Calculated properties

1. β-Al0.25In0.25Ga1.5O3/β-(AlxGa1−x)2O3 (x = 0.125) grown on β-Al0.5In0.25Ga1.25O3(−201): a dielectric-dependent hybrid+SOC (remark: this method failed a lab check: barrier for holes) valence band offset of β-Al0.25In0.25Ga1.5O3 with respect to β-Al0.25Ga1.75O3 0.0927 eV
2. BaxSr1−xTiO3 (x = 0.5)/yttrium indium oxide grown on YInO3(001): a dielectric-dependent hybrid+SOC valence band offset of Ba0.5Sr0.5TiO3 with respect to YInO3 0.316 eV, calculated Eg(Ba0.5Sr0.5TiO3) 3.19 eV, calculated Eg(YInO3) 4.80 eV
3. LaAl0.5Y0.5O3/SrZrO3 on KTa0.25Nb0.75O3(001): a dielectric-dependent hybrid+SOC valence band offset of LaAl0.5Y0.5O3 with respect to SrZrO3 0.412 eV, calculated Eg(LaAl0.5Y0.5O3) 6.75 eV, calculated Eg(SrZrO3) 5.90 eV
4. gallium antimonide/HgxMg1−xSe (x = 0.4375) grown on GaSb(110): HSE06+SOC valence band offset of GaSb with respect to Hg0.4375Mg0.5625Se 1.52 eV, calculated Eg(GaSb) 0.593 eV, calculated Eg(Hg0.4375Mg0.5625Se) 1.48 eV
5. β-(AlxGa1−x)2O3 (x = 0.75)/β-AlGaO3 grown on β-AlGaO3(−201): a dielectric-dependent hybrid+SOC (remark: this method failed a lab check: barrier for holes) valence band offset of β-Al1.5Ga0.5O3 with respect to β-AlGaO3 -0.203 eV
6. La0.5Bi0.5Sc0.5Y0.5O3/SrHfO3 on SrHfO3(001): a dielectric-dependent hybrid+SOC valence band offset of La0.5Bi0.5Sc0.5Y0.5O3 with respect to SrHfO3 1.09 eV, calculated Eg(La0.5Bi0.5Sc0.5Y0.5O3) 3.95 eV, calculated Eg(SrHfO3) 6.44 eV
7. gallium antimonide/HgxMg1−xSe (x = 0.4375) grown on ZnTe(110): HSE06+SOC valence band offset of GaSb with respect to Hg0.4375Mg0.5625Se 1.56 eV, calculated Eg(GaSb) 0.618 eV, calculated Eg(Hg0.4375Mg0.5625Se) 1.51 eV
8. β-(AlxGa1−x)2O3 (x = 0.625)/β-(AlxGa1−x)2O3 (x = 0.125) grown on β-Al1.25Ga0.75O3(010): a dielectric-dependent hybrid+SOC (remark: this method failed a lab check: barrier for holes) valence band offset of β-Al1.25Ga0.75O3 with respect to β-Al0.25Ga1.75O3 -0.116 eV
9. zinc selenide/In0.125Al0.25Ga0.625As grown on Ge(110): HSE06+SOC valence band offset of ZnSe with respect to In0.125Al0.25Ga0.625As -0.905 eV, calculated Eg(ZnSe) 2.32 eV, calculated Eg(In0.125Al0.25Ga0.625As) 1.50 eV
10. KTa0.75Nb0.25O3/PbHfO3 on KTa0.75Nb0.25O3(001): a dielectric-dependent hybrid+SOC valence band offset of KTa0.75Nb0.25O3 with respect to PbHfO3 -0.816 eV, calculated Eg(KTa0.75Nb0.25O3) 3.45 eV, calculated Eg(PbHfO3) 3.05 eV
11. β-(InxGa1−x)2O3 (x = 0.125)/β-Ga2O3 grown on β-Ga2O3(001): a dielectric-dependent hybrid+SOC (remark: this method failed a lab check: barrier for holes) valence band offset of β-In0.25Ga1.75O3 with respect to β-Ga2O3 0.0103 eV
12. MgxZn1−xO (x = 0.1875)/MgxZn1−xO (x = 0.375) grown on GaN(0001): HSE06+SOC (remark: this method failed a lab check: barrier for holes) valence band offset of Mg0.1875Zn0.8125O with respect to Mg0.375Zn0.625O 0.202 eV
13. AlAs1−xSbx (x = 0.125)/zinc selenide grown on GaAs(110): HSE06+SOC valence band offset of AlAs0.875Sb0.125 with respect to ZnSe 0.843 eV, calculated Eg(AlAs0.875Sb0.125) 1.60 eV, calculated Eg(ZnSe) 2.32 eV
14. gallium arsenide/In0.4375Al0.4375Ga0.125P grown on GaAs(001): HSE06+SOC valence band offset of GaAs with respect to In0.4375Al0.4375Ga0.125P 0.724 eV, calculated Eg(GaAs) 1.30 eV
15. HgxZn1−xTe (x = 0.125)/gallium antimonide grown on GaSb(110): HSE06+SOC valence band offset of Hg0.125Zn0.875Te with respect to GaSb -0.617 eV, calculated Eg(Hg0.125Zn0.875Te) 1.60 eV, calculated Eg(GaSb) 0.593 eV
16. Zn0.5625Mg0.4375S0.6875Se0.3125/Ge1−xSnx (x = 0.125) grown on In0.5Al0.5P(110): HSE06+SOC valence band offset of Zn0.5625Mg0.4375S0.6875Se0.3125 with respect to Ge0.875Sn0.125 -2.53 eV, calculated Eg(Zn0.5625Mg0.4375S0.6875Se0.3125) 3.13 eV, calculated Eg(Ge0.875Sn0.125) 0.320 eV